Simulation summary

PBEsol run on rhombohedral IrPt2Sn4 (space group R-3m, #166) finished: volume = 20.8 Å³ per atom
PBEsol+D3 run on tetragonal Li2InAlSe4 (space group I-42m, #121) finished: calculated widest gap near the Fermi level = 1.530 eV, calculated gap between filled and empty levels = 1.530 eV
r2SCAN run on rhombohedral Li4BaBi2 (10-10) surface (space group R-3m, #166), 7.0 Å thin film (remark: doubtful: the cells may differ in a second way, such as a distortion that only some of them made, so their differences needn't come from the stated change) finished: surface energy = 0.71 J/m²
PET-OMAD-S+D3(BJ) (machine-learned potential) run on trigonal W2S3Te (space group P3m1, #156), point defect As_S (site 2 of 6), 1/18 substitution finished: substitution energy = 1.58 eV
r2SCAN run on Al6As5Sb (space group Pmm2), Ge substituting for Al (site 1 of 4), 1 in 12 finished: substitution energy = 1.86 eV
PBEsol run on tetragonal LuFe4Ge2 (100) surface (space group P42/mnm, #136), 3.5 Å thin film finished: surface energy = 2.09 J/m²
PBEsol run on 2H-zinc monoselenide, point defect Mo_Zn, 1/18 substitution (remark: doubtful: a missing or small moment may come from starting with too little spin, or none) finished: substitution energy = 3.92 eV
SevenNet-0 (machine-learned potential) run on monoclinic InGa5P5As (space group Cm, #8), neutral point defect P_Ga (site 2 of 5), supercell size: 36 atoms, reference: pure elements finished: formation energy = 0.65 eV